Computed values

Within r2SCAN, La2AgIn (P4/mmm) is found to have a site-resolved magnetic moment (La) of 0.10 μB. Rb4La3UTe8 (R-3m, No. 166) was studied in r2SCAN+rVV10, where its site-resolved magnetic moment (U) equals 2.83 μB. Cs3AgF7 (P4/mbm, No. 127) was studied in r2SCAN, where its site-resolved magnetic moment (Ag) equals 0.41 μB. Within r2SCAN, MgMn3Fe3P4 (P-6m2) is found to have a site-resolved magnetic moment (Mn) of 2.83 μB and a site-resolved magnetic moment (Fe) of 1.02 μB. CoRu3 (P-6m2, No. 187) was studied in r2SCAN, where its site-resolved magnetic moment (Co) equals 1.82 μB. Within r2SCAN, CrV3S6 (P1, No. 1) is found to have a site-resolved magnetic moment (Cr) of 2.83 μB. Within r2SCAN, CaLa3Co (C2/m, No. 12) is found to have a site-resolved magnetic moment (Ca) of 0.07 μB and a site-resolved magnetic moment (Co) of 0.04 μB. Na2UHf2Se6 (C2/m, No. 12) was studied in r2SCAN+rVV10, where its site-resolved magnetic moment (U) equals 2.46 μB and its site-resolved magnetic moment (Hf) equals 0.16 μB.